Computed values

* orthorhombic BaSrZr2O6 (space group Imm2, no. 44), pressurized to 20 GPa: MACE-MPA-0 (machine-learned potential) volume 13.4 Å³ per atom